Simulation summary

* B6N3P2As in P3m1, neutral phosphorus antisite on the boron site (P_{B}) (site 5 of 6), 48-atom cell, from the pure elements: SevenNet-0 (machine-learned potential) defect formation energy 2.2 eV
* TiNb4TaC3 in Cm, neutral tantalum monovacancy (V_{Ta}), 36-atom cell, from the pure elements: DFT-PBEsol defect formation energy 5.3 eV
* CuInTe2 in R3m, neutral In vacancy, 28-atom cell, from the pure elements: DFT-r2SCAN defect formation energy 1.2 eV
* CdPb2SeTe2 in C2/m, neutral lead monovacancy (V_{Pb}) (next to 1 Se and 5 Te), 36-atom cell, from the pure elements: AM05 (remark: doubtful: it includes the strain energy of another functional's geometry) defect formation energy 1.6 eV
* Ta4Al2CN in P-3m1, neutral N interstitial, 32-atom cell, from the pure elements: MACE-MPA-0 (machine-learned potential) defect formation energy -1.9 eV
* Y3La5Sb8 in R-3m, neutral lanthanum monovacancy (V_{La}) (site 3 of 3), 32-atom cell, from the pure elements: BLYP (remark: doubtful: it includes the strain energy of another functional's geometry) defect formation energy 4.8 eV
* NaSO2Br in P21/m, neutral S-on-Br antisite, 30-atom cell, from the pure elements: MS-B86bl (remark: doubtful: it includes the strain energy of another functional's geometry) defect formation energy 1.6 eV
* Co3Se4O10Cl2 in C2/m, neutral oxygen monovacancy (V_{O}) (site 2 of 3), 38-atom cell, from the pure elements: DFT-PBEsol defect formation energy 2.4 eV